Simulation summary

Compound  Symmetry  System  Theory  Remark  Result
monoclinic Nb2 Ta1 V2  Cm, monoclinic  -  PET-MAD-S 1.6 (machine-learned potential)  -  bulk modulus B 143 GPa
orthorhombic Sc1 Sr1 Zn4  Pmmm, orthorhombic  at the lattice parameters of CaScZn₄  SOGGA11  -  DOS within ~0.2 eV of EF 0.659 states/eV per atom
orthorhombic Al1 Bi1 N4 Sc2  Pmmm, orthorhombic  -  r²SCAN  -  atomic volume 12.0 A^3/atom
tetragonal Ag1 Al2 Li1 Se4  I4̄, tetragonal  -  r²SCAN  -  harmonic average of the effective mass of holes over crystal directions 1.442 m_e
tetragonal Co2 Pt1 Ti1  P4/mmm, tetragonal  (001)-plane biaxial strain: -2.25%, cell clamped out of plane  EAM (force field)  doubtful: it relaxed to a cell whose proportions differ from the given one's by over 8%  strain-induced change in total energy 18.69 meV atom⁻¹; mean in-plane stress (negative in compression) -10.41 GPa
cubic Mg1 Ru4 Zr1  F4̄3m, cubic  at the lattice parameters of MgZrFe₄  MACE-MPA-0 (machine-learned potential)  -  min. optical phonon freq. at Γ (imag. as negative) 58.93 cm-1
rhombohedral Ge1 Sb2 Se2 Te2  R3̄m, rhombohedral  (101̄0)-plane biaxial strain: +2%  r²SCAN  -  perpendicular strain ε⊥ along the (101̄0) normal -1.593 %
monoclinic Pt1 Ta4  C2/m, monoclinic  -  SG4  -  atomic volume 17.0 A^3/atom
orthorhombic Al1 Cu2 Sn3  Fmm2, orthorhombic  -3.6% axial strain along [010] at fixed cross-section  BEEF-vdW  -  DOS within ~0.2 eV of EF 0.377 states/eV per atom; strain-induced change in total energy 9.106 meV atom⁻¹; uniaxial stress (tension positive) -4.127 GPa
monoclinic ordered Hf₀.₅Zr₀.₅S₁.₅Se₀.₅  Pm, monoclinic  -  DFT-LDA  -  bulk modulus B 44 GPa
BaPtGe3  I4mm  -  HSE  -  min. optical phonon freq. at Γ (imag. as negative) 96.22 cm-1
Ga2BAs3  I-4m2  +1.5% biaxial strain in the (001) plane  PET-MAD-S 1.6+D3(BJ) (machine-learned potential)  -  atomic volume 19.5 A^3/atom